Calculated properties

Formula & Space group & Case & Functional & Remark & Result & expt. \\
\hline
cubic Fe$_{22}$Zr$_{7}$ & Fm$\bar{3}$m & - & r2SCAN & - & energy of formation -0.12 eV per atom & - \\
trigonal ZnMgAsI & P3m1 & - & r2SCAN & - & theoretical least direct gap 1.59 eV & - \\
ZrMo8O26 & P-1 & - & r2SCAN & - & static permittivity 37.2 & - \\
orthorhombic V$_{2}$BN & Cmcm & - & r2SCAN & - & net moment 0.00 μB per atom & - \\
trigonal Os$_{3}$Tc$_{2}$C & P$\bar{3}$m1 & - & r2SCAN & - & shear modulus 253 GPa; Young's modulus 626 GPa & - \\
double perovskite MoZnBa$_{2}$O$_{6}$ & - & temperature: 300 & Boltzmann equation in r²SCAN+U & - & mean lattice thermal conductivity at 300 K by the Boltzmann equation in r2SCAN+U 4.29 W/(m K); lattice thermal conductivity in its worst direction at 300 K by the Boltzmann equation in r2SCAN+U 4.29 W/(m K); ratio of the best direction's lattice thermal conductivity to the worst's at 300 K by the Boltzmann equation in r2SCAN+U 1.00; mean width of the phonons, as a share of their frequency, at 300 K by the Boltzmann equation in r2SCAN+U 2.63 %; share of the lattice thermal conductivity that is tunnelling between modes at 300 K by the Boltzmann equation in r2SCAN+U 8.06 % & - \\
triclinic Bi$_{2}$OI$_{4}$(100) surface & P$\bar{1}$ & - & r²SCAN+rVV10 & - & ionization potential 6.46 eV & - \\
orthorhombic AlTi$_{2}$Ge$_{3}$ & Amm2 & - & r2SCAN & - & bulk modulus 120 GPa & - \\
rhombohedral PbMg$_{2}$N(10$\bar{1}$7) surface & R$\bar{3}$m & - & r2SCAN & perhaps lowered by a distortion & surface energy 0.70 J/m² & - \\
rhombohedral ZnMgSiO$_{4}$ & R3 & - & fully quasi-harmonic phonons in HSE06 (with r²SCAN's k-mesh correction) & - & mean linear thermal expansion at 300 K in the full quasi-harmonic approximation by HSE06 1.4 10⁻⁶/K & - \\
orthorhombic Sc$_{3}$GeSe$_{2}$(103) surface & Immm & - & r2SCAN & - & work function 3.39 eV & - \\
orthorhombic Ir$_{2}$W$_{5}$B$_{14}$ & Cmcm & - & LDA & - & reflectance at 58.4 nm by TDDFT 41.7 %; reflectance at 30.4 nm by TDDFT 0.82 %; depth of absorption at 58.4 nm by TDDFT 5.9 nm; depth of absorption at 30.4 nm by TDDFT 19.8 nm & - \\
cubic Al$_{3}$Ca$_{2}$O$_{6}$ & I$\bar{4}$3m & - & r2SCAN & - & energy of formation -3.16 eV per atom & - \\
beta-Nb$_{2}$CuO$_{6}$ & - & - & r²SCAN+U & - & theoretical band gap 1.88 eV & Nb2CuO6 (phase not stated): band gap 1.9 eV (powder, p-type, solution combustion synthesis, calcined at 600 C) \\
tetragonal SnIn$_{2}$ZnP$_{4}$ & I$\bar{4}$2m & - & r²SCAN+rVV10 & - & density 4.67 g/cm³; energy above competing phases 8 meV/atom; cohesive energy 3.38 eV/atom & - \\
monoclinic MgTe$_{9}$ & C2 & - & r2SCAN & - & net moment 0.00 μB per atom & - \\
orthorhombic ScOBr & Pnma & - & r²SCAN+rVV10 & - & density 3.64 g/cm³; cohesive energy 5.85 eV/atom & - \\
cubic Hg$_{2}$ErLi(211) surface & Fm$\bar{3}$m & - & r2SCAN & perhaps lowered by a distortion & surface energy 0.99 J/m² & - \\
Nb4C3Cl2 & P-3m1 & - & r²SCAN+rVV10 & - & net moment 0.00 μB per atom & - \\
alpha-quartz SiO2 & P3221 & temperature: 600 & r2SCAN & - & lattice thermal conductivity along c at 600 K by the Boltzmann equation in r2SCAN 3.95 W/(m K) & - \\
tetragonal PbTiO3 & P4mm & - & r2SCAN & - & density 7.60 g/cm³; energy above competing phases -27 meV/atom; cohesive energy 5.75 eV/atom & density 7.9 g/cm³ (single crystal) \\
tetragonal TiZn$_{2}$O$_{4}$ & - & - & B3LYP & - & theoretical band gap 4.44 eV & TiZn2O4 (cubic inverse spinel, Fd-3m): optical gap 3.44 eV (direct Tauc plot, phase assigned within multiphase powder, diffuse reflectance Tauc plot) \\
orthorhombic WLuB$_{4}$ & Pbam & temperature: 600, bands: hse06, carriers: holes, doping: 19 & perturbation theory (r²SCAN) & - & electronic permittivity, as AMSET was given it 30.0 & - \\
cubic Pt$_{6}$PbNaO$_{8}$ & Pm$\bar{3}$ & - & r2SCAN & - & resistivity at 300 K 15.7 μΩ cm & - \\